Computed values

Al₇InN₂P₆ (space group Pmm2, No. 25), uniaxial strain ε = -2.4% along [010] / GGA-PBEsol / elastic strain energy: 4.564 meV/atom / σ_uniaxial (tensile > 0): -3.390 GPa
Be₂CaNa₂F₈ (space group R3̄m, No. 166) / SG4 / CBM effective mass: 0.60 mₑ
Pt₂YSi (space group P6₃/mmc, No. 194) / PET-OMat-S (machine-learned potential) / lowest optical phonon frequency at Γ (imaginary shown as negative): 63.98 cm-1
NbTl₂SCl₅ (space group I4mm, No. 107) / GGA-PBEsol / calculated bandgap energy: 1.5 eV